Computed values

[DD-PBE0 on r²SCAN geometries] an extra Mo atom in amorphous ZrO2, mean over cells' lowest sites (remark: not checked against measurements; a learned potential made the glass; an electronic state is unsure; charge or spin leaves the guest in some cells): (2+/0) transition level above the valence band = 4.22 eV
[r²SCAN] hexagonal La2O3 (P-3m1), Y on La's site next to Y on La's site, in its lowest form at each charge (remark: its two charges lie on unlike sites or axes; one charge would lose its carrier to a band; not checked against measurements): (+/0) donor level above the valence band = -0.05 eV, dε(+1/0)/dP, referenced to the VBM = -18 meV/GPa, pressure coefficient of the depth of the (+1/0) charge transition level below the conduction band edge = 19 meV/GPa
[DD-RSH-CAM] magnesium aluminium oxide spinel, K atom occupying an Al lattice site (K_Al) (remark: the host's gap may be too wide): (-/2-) double acceptor level above the valence band = 3.47 eV, (-/2-) double acceptor level below the conduction band = 5.76 eV
[r²SCAN] alpha-aluminum(III) oxide (R-3c, no. 167), N atom occupying an O lattice site paired with an O monovacancy (N_O–V_O), net magnetization 0 μB (q = +3), 1 μB (q = +2), metastable geometry for q = +3 (remark: one charge would lose its carrier to a band; this method missed its lab check): (3+/2+) triple donor level above the valence band = -0.17 eV, (3+/2+) triple donor level below the conduction band = 7.32 eV